- tetragonal YCu4Al2 (space group I4/mmm, no. 139): r²SCAN K0 120 GPa
- monoclinic Hf4Cd2O (space group C2/m, no. 12), (001) facet: r²SCAN work function 4.04 eV
- tetragonal KBaIr (space group P4/nmm, no. 129): r²SCAN average volume per atom 42.7 Å^3/atom
- cubic Co2GaSn (space group Fm-3m, no. 225), (210) facet: r²SCAN work function 4.43 eV
- W4Mo (space group R-3m): r²SCAN K0 312 GPa
- AlTaO4 (space group Pbcn): G0W0 from r²SCAN, before the exciton calculated Eg (G0W0, no excitonic correction) 5.50 eV
- monoclinic ordered Bi2Te0.5S2.5 (space group C2/m, no. 12): HSE calculated Eg 1.03 eV
- tetragonal Sc2SiSe (space group I4_1/amd, no. 141): r²SCAN+rVV10 average volume per atom 20.4 Å^3/atom
- tetragonal Sc2TcAg (space group P4/mmm, no. 123): r²SCAN+rVV10 density 6.78 g/cm^3, formation energy with respect to competing phases -2 meV atom⁻¹, energy of cohesion 4.86 eV/atom, D(EF) 0.58 per eV per atom
- In4GeS3 (space group I4/mmm): r²SCAN E_surf for the lowest-energy termination of the most easily formed face 0.29 J/m2, work function ϕ of the energetically favoured termination of the easiest-to-form crystal face 4.00 eV
- orthorhombic Sc15OsMo8O48 (space group Fmm2, no. 42): r²SCANh (remark: the magnetic order is undecided) max. atomic moment 0.57 μ_B, magnetisation μ0M 0.01 T
- Nb2PdSn (space group Immm): r²SCAN+rVV10 enthalpy of formation -0.34 eV/atom
- orthorhombic Ba4AgAuO6 (space group Cmcm, no. 63): r²SCAN high-frequency dielectric constant 4.96, lowest zone-centre optical mode frequency 51 cm⁻¹, frequency of the highest optical mode at the Γ point (LO–TO splitting included) 607 cm⁻¹
- Cu, no spin: r²SCAN enthalpy of formation 0.00 eV/atom
- hexagonal La5Ir19P12 (space group P-62m, no. 189): GGA-PBEsol enthalpy of formation -0.83 eV/atom
- half-Heusler LiMgSb: r²SCAN+rVV10 density 3.51 g/cm^3, formation energy with respect to competing phases -88 meV atom⁻¹, energy of cohesion 2.76 eV/atom
- tetragonal Ba3Ti3O8 (space group P4/mmm, no. 123), (001) facet: r²SCAN ΔE_ads of undissociated H2 at the r²SCAN level -0.14 eV
- monoclinic Zr24P8H (space group P2, no. 3), (10-2) facet: r²SCAN+rVV10 work function 3.60 eV
- orthorhombic TaNi3 (space group Pmmn, no. 59): r²SCAN+rVV10 K0 252 GPa
- SnSe2 (space group P21/c): rev-vdW-DF2 enthalpy of formation -0.26 eV/atom [lab value: SnSe2 (P-3m1): formation enthalpy -124.7 kJ/mol (298 K)]
- orthorhombic Rb2Pt(CN)4 (space group Imma, no. 74): DD-r²SCANH with spin-orbit coupling lowest direct band-to-band transition energy minus band gap in DD-r2SCANH 0.00 eV
- monoclinic Ta5NbC6 (space group C2/m, no. 12), isolated Cu solute atom: r²SCAN solution energy of Cu 2.48 eV, heat of solution of copper at its solubility limit 2.48 eV, Cu-induced volume change per dopant atom -0.7 Å³, ΔH_sol(saturation) − ΔH_sol(elemental reference) 0.00 eV
- GaAs, Hg on the Ga site: r²SCAN, against HSE06's band edges acceptor transition level relative to the valence band maximum 0.17 eV, min(ET − EV, EC − ET) for the deepest defect level 0.17 eV
- trigonal LiInS2 (space group P3m1, no. 156): HSE06 with spin-orbit coupling calculated Eg 3.21 eV [lab value: LiInS2 (orthorhombic, Pna21): band gap 3.57 eV (direct)]